Simulation summary

We ran MACE-MPA-0 (machine-learned potential) on rock salt TiN [Fm-3m] and found that its polycrystalline shear modulus in the Voigt-Reuss-Hill approximation is 163.9 GPa, its E_VRH is 401.4 GPa, its C11 is 542.7 GPa, its C12 is 92.24 GPa and its C44 is 132.3 GPa. Experiment gives TiN (Fm-3m) a shear modulus of 173 GPa (Brillouin scattering), a Young's modulus of 350 GPa, a C11 of 625 GPa (cubic), a C12 of 171 GPa (cubic) and a C44 of 163 GPa (cubic).
We ran LDA on CaCo2O4 [Cmcm] (-0.75% biaxial strain in the (001) plane) and found that its lattice parameter a is 2.875 angstrom, its b is 9.259 angstrom, its cell parameter along the c axis is 9.411 angstrom, its calculated density is 5.886 g cm⁻³, its mean nearest-neighbor separation is 1.920 angstrom and its minimum distance from Co to its nearest neighbors is 1.840 angstrom.
When trigonal Co2Pd intermetallic [P-3m1] (-3% (0001) biaxial strain) is calculated with PBEsol (remark: without LO-TO splitting), the ω_max(Γ) is 298 1/cm.
When hexagonal TaNbCo4 intermetallic [P-6m2] (+1% (0001) biaxial strain) is calculated with PET-OMat-S (machine-learned potential), the strain energy is 3.201 meV atom⁻¹ and the average of the two in-plane principal stresses (tension taken as positive) is 3.947 GPa.
When a sheet of Bi2Te3 (-1% biaxial strain in its plane) is calculated with HSE03, the CBM depth below vacuum is 4.14 eV.
We ran LDA on orthorhombic chromium antimonide CrSb2 [Fdd2] and found that its density of states within about 0.4 eV of the Fermi energy is 0.353 states/eV per atom and its largest single-site spin moment (m_max) is 3.080 μ_B. In the lab, CrSb2 (marcasite/loellingite type, Pnnm) shows an ordered moment of 1.94 μB (for Cr, 4 K, neutron diffraction).
When fcc Ag is calculated with PBEsol, the calculated density is 10.75 g cm⁻³, the mean nearest-neighbor separation is 2.867 angstrom, the lattice parameter a is 4.055 angstrom and the average distance from the Ag site to its 12 nearest neighbors is 2.867 angstrom. In the lab, Ag (Fm-3m) shows a density of 10490 kg/m³ (>99% pure) and a = 4.087 Å (298 K).
We ran r²SCAN on monoclinic sodium vanadium aluminum oxide Na2VAlO4 [C2/m] (spins antiparallel between neighbouring (010) planes) (remark: doubtful: it includes the strain energy of another functional's geometry) and found that its energy relative to the ferromagnetically initialized configuration is -0.12 meV per V atom.
When a nanosheet of niobium tungsten sulfide NbWS4 (in-plane strain: +2.4%, biaxial) is calculated with AM05, the density of states within about 0.2 eV of the Fermi energy is 0.414 states/eV per atom, the strain energy is 16.48 meV atom⁻¹ and the mean in-plane 2D stress (positive = tensile) is 3.515 N/m.
When hexagonal lutetium aluminum oxide LuAlO3 [P6_3/mmc] is calculated with HSE06@PBE, the calculated lowest direct bandgap is 5.745 eV.
We ran GW (G0W0 from PBE) on monoclinic scandium aluminum nitride ScAlN2 [C2/m] (+1.6% (010) biaxial strain) and found that its calculated lowest direct bandgap is 2.823 eV.
We ran PET-MAD-S 1.6 (machine-learned potential) on trigonal GaAl2AsSb2 [P3m1] (-1% (11-20) biaxial strain) and found that its strain energy is 2.036 meV atom⁻¹ and its average of the two in-plane principal stresses (tension taken as positive) is -1.198 GPa.
We ran SCAN on cubic cadmium zinc gallium oxide CdZnGa4O8 [F-43m] (uniaxial [110] strain of +2.4%) and found that its electron band mass is 0.24 mₑ.
When monoclinic SnSiO4 [C2] is calculated with PET-OMat-S (machine-learned potential), the average volume per atom is 18.8 Å3/atom.
We ran PET-OMat-S (machine-learned potential) on K2AuFeH6 [P4/mmm] and found that its average volume per atom is 12.4 Å3/atom.
We ran PBE on NaLiSiH6 [F-43m] (+0.5% uniaxial strain along [111]) (remark: doubtful) and found that its lowest q = 0 optical phonon frequency ν_opt (minus sign if imaginary) is -67.49 1/cm.
We ran PBE on monoclinic yttrium scandium indium nitride YSc2InN4 [Cm] (remark: doubtful: it includes the strain energy of another functional's geometry) and found that its formation energy from the elements is -1.26 eV per atom.
When cubic vanadium nickel silicide VNiSi [F-43m] is calculated with revPBE, the density of states within about 0.2 eV of the Fermi energy is 1.301 states/eV per atom, the ⟨v_F⟩ is 1.427 10⁵ m/s, the degree of spin polarisation around E_F is 80.94 % and the largest single-site spin moment (m_max) is 0.737 μ_B.
We ran PBE+D3(BJ) on Cd3HgS2Se2 [Pmm2] (+1.5% biaxial strain in the (100) plane, other dimensions held) and found that its calculated energy band gap is 0.27 eV.
When gamma-TiCu [P4/nmm] (at 8 GPa) is calculated with SCAN, the calculated energy band gap is 0.00 eV.
When orthorhombic Ta2SiGe [Pmmm] (at 1.5 GPa) is calculated with PBE, the density of states within about 0.2 eV of the Fermi energy is 0.425 states/eV per atom and the ⟨v_F⟩ is 7.793 10⁵ m/s.
We ran optB88-vdW on cubic Hf3GeO8 [P-43m] and found that its average volume per atom is 10.7 Å3/atom.
When tetragonal potassium lead bromide KPb2Br5 [I4/mcm] is calculated with PBE, the formation energy from the elements is -1.23 eV per atom.
When HfPtSi2 [Pmmm] is calculated with PET-MAD-S 1.6 (machine-learned potential) (remark: doubtful), the average volume per atom is 15.4 Å3/atom.